1. ordered Ge<sub>0.875</sub>Si<sub>0.125</sub> in Amm2, +4.5% [001]/[100] shear strain: DFT-PBE strain-induced change in total energy 7.800 meV per atom, shear stress 2.414 GPa
2. zinc-blende GaAs in F-43m, -1.5% biaxial strain in the (001) plane: Tersoff (force field) strain-induced change in total energy 4.425 meV per atom, average in-plane stress (σ<sub>xx</sub> + σ<sub>yy</sub>)/2 (tensile > 0) -2.139 GPa
3. Ti<sub>4</sub>Al<sub>2</sub>CN in P-3m1, (0001) plane strained biaxially by -1%: SevenNet-0 (machine-learned potential) strain-induced change in total energy 2.058 meV per atom, average in-plane stress (σ<sub>xx</sub> + σ<sub>yy</sub>)/2 (tensile > 0) -2.453 GPa
4. ordered Hf<sub>0.25</sub>Zr<sub>0.75</sub>O<sub>2</sub> in P-4m2, (100) plane strained biaxially by +2.25%: AM05 strain-induced change in total energy 8.927 meV per atom, average in-plane stress (σ<sub>xx</sub> + σ<sub>yy</sub>)/2 (tensile > 0) 5.450 GPa
5. GeSi4 in R3m, -2% uniaxial strain along [0001]: Tersoff (force field) strain-induced change in total energy 4.310 meV per atom, uniaxial stress (tension positive) -3.360 GPa
6. cubic barium tin oxide, (111) plane strained biaxially by +1.5%: DFT-PBE strain-induced change in total energy 5.225 meV per atom, average in-plane stress (σ<sub>xx</sub> + σ<sub>yy</sub>)/2 (tensile > 0) 4.006 GPa
7. SnSi3C4 in P3m1, +2% biaxial strain in the (0001) plane: PET-OMat-S (machine-learned potential) strain-induced change in total energy 12.27 meV per atom, average in-plane stress (σ<sub>xx</sub> + σ<sub>yy</sub>)/2 (tensile > 0) 8.011 GPa
8. ordered In<sub>0.75</sub>Ga<sub>0.25</sub>N in Cm, biaxially strained by +2.4% in the (001) plane, cell otherwise fixed: DFT-PBE strain-induced change in total energy 15.11 meV per atom, average in-plane stress (σ<sub>xx</sub> + σ<sub>yy</sub>)/2 (tensile > 0) 6.409 GPa